First-principles data

When magnesium substituting for hafnium in m-hafnium(IV) oxide (charge -1, spin 1/2, about C1 symmetry, nucleus: Hf with 7 O at 2.04 to 2.23 Å, 2.23 Å from the atom with the most spin) is calculated with DD-PBE0 on HSE06 geometries (remark: this charge is never the stable one; the isotropic part lacks core polarization), the ¹⁷⁷Hf isotropic hyperfine parameter a_iso is -15.7 MHz and the axial part (A∥ − A_iso)/2 of the ¹⁷⁷Hf hyperfine tensor is -0.70 MHz.

When RhCl(CO)₂ on Al/Rh-terminated RhAl(110) is calculated with RPBE//rev-vdW-DF2 (remark: the same calculation in rev-vdW-DF2 missed its lab check; some starts fell apart, so it may be short-lived), the adsorption energy ΔE_ads (exothermic negative) is -1.86 eV and the formation energy relative to Rh(s), CH₄(g), H₂O(g), HCl(g) and H₂(g) is 2.77 eV.

We ran HSE06 on r²SCAN geometries on a Ga atom (bonded to 5 O at 1.85 to 2.05 Å) in amorphous In-Ga-Zn-O (In:Ga:Zn = 4:1:1) (quenched sample no. 4, free of defects) (remark: such values missed their lab check; a learned potential made the glass; the sign means little, as η is near 1) and found that its quadrupole interaction constant C_Q of the ⁷¹Ga nucleus is 14.5 MHz.

We ran r²SCAN on r²SCAN+rVV10 geometries on a freestanding (101)-oriented Hf₀.₅Zr₀.₅O₂ thin film 8 cation layers thick, cut from the ferroelectric orthorhombic Pca2_1 phase (alternating hafnium and zirconium planes, polar direction c, 1 by 2 cell of area 74 Å² in which the positive face gains 3 F⁻ and the negative face has 3 O replaced by F) (remark: not checked against measurements; includes the effect of the field from its faces' net charge) and found that its slab excess energy over the bulk crystal and isolated HF and H₂O at 0 K, divided by the combined area of both faces is 0.835 J/m^2, its energy with respect to the bulk monoclinic (P21/c) phase and isolated HF and H₂O molecules at 0 K is 294.4 meV per cation and its energy of reaction of HF with the clean slab to give surface charges and H₂O, per charge pair (negative if downhill) is -3.418 eV.

When InRhY [P6̄2m] (r²SCAN geometry) is calculated with DFT (PBEsol), the average Fermi velocity is 3.98 ×10⁵ m/s.

We ran DFT (r2SCAN) on P on Si's site in 3C-SiC [F-43m] (3C polytype, charge +1, Td symmetry) and found that its ⟨d(P–C)⟩ over 4 C neighbors of the defect P is 1.823 Å and its total spin magnetic moment is 0 Bohr magnetons.

We ran PBEsol on r²SCAN+rVV10 geometries on Si in place of Hf at the 180° domain wall on (100) in polar orthorhombic (Pca21) HfO2 (with the tetragonal pattern kept and the polar layers in register, charge 0, defect at (0, 0, 0) of the non-polar parent's cell, one defect per 51 Å² of wall) (remark: not checked against measurements; the fixed cell favours places midway through a step; the wall is held partway through a step, so it depends on the defects' spacing) and found that its defect-to-DW binding energy (positive means attraction) is 0.560 eV.

When the ligand transfer F* + SiCl4 → Cl* + SiFCl3, which hands Cl to a top Al atom (originally bonded to 3 O and 3 F; already with 1 Cl in place of as many F) on fluorinated α-Al₂O₃(0001), θ(F) = 15.3 nm⁻² (periodic surface cell, 1.37 nm² in area) is calculated with r²SCAN+rVV10, the ZPE(TS) − ZPE(adsorbed state) is -0.02 eV, the zero-point energy correction to the transition-state energy, relative to the separated reactants is -0.01 eV and the ZPE correction to the adsorption energy before reaction is 0.01 eV.

When an isolated pair of neutral Cr and La atoms (lowest electronic state found, relative to the separate atoms) is calculated with scalar-relativistic CCSD(T) (remark: not checked against measurements), the interaction energy at a separation of 0.4 Å is 3986.7 eV, the interaction energy at a separation of 0.45 Å is 2851.3 eV, the interaction energy at a separation of 0.5 Å is 2038.8 eV, the interaction energy at a separation of 0.6 Å is 1095.9 eV, the interaction energy at a separation of 0.7 Å is 640.7 eV and the interaction energy at a separation of 0.8 Å is 394.4 eV.

We ran LAK on r²SCAN geometries on an O atom (bonded to 1 Ga and 2 Zn; 3.53 Å from the defect) at interstitial H (charge -1; as H on metal; nearest metals Zn at 1.6 Å, Zn at 1.8 Å, Zn at 2.6 Å, Ga at 2.9 Å and Zn at 3.2 Å) in gallium zinc oxide (amorphous, 1 Ga per 5 Zn) (remark: such values missed their lab check; a learned potential made the glass; usually not the lowest form at this charge) and found that its ¹⁷O NMR quadrupolar coupling parameter C_Q is 4.58 MHz.

When a C atom (in C4H11N2, which has no bond to the surface; bonded to 3 H and N; one of 2 alike) of reacted N,N'-dimethylacetamidine (turned into C4H11N2 (with H from the slab, with no bond to the surface)) on (101)-oriented α-cristobalite SiO₂ with a single-silanol surface concentration of 4.9 × 10¹⁴ cm⁻² (coverage = 0.61/nm2) is calculated with PBEsol ΔSCF on r²SCAN+rVV10 geometries (remark: not checked against measurements; other products may be lower), the core-level C 1s binding-energy shift (relative to C bonded to 3 H and N in gaseous HMe-amd, 1.45 Å from its heavy neighbour) is 0.52 eV.

When a Ga atom (with a share of the trapped electrons; neighbours O at 1.86, 1.86 and 1.93 Å; nearest metal In at 2.65 Å; 1.8 Å from the defect) at an O vacancy (charge 0; the missing O was bonded to 2 In and 1 Ga; nearest metals Ga at 1.8 Å, In at 1.8 Å, In at 2.7 Å, Ga at 2.9 Å and Zn at 3.3 Å) in amorphous InGaZnO4 of low density (5.53 g/cm³) is calculated with HSE06 on r²SCAN geometries (remark: such values missed their lab check; a learned potential made the glass), the quadrupole interaction constant C_Q of the ⁷¹Ga nucleus is 12.6 MHz and the asymmetry parameter of the nuclear quadrupole interaction is 0.53.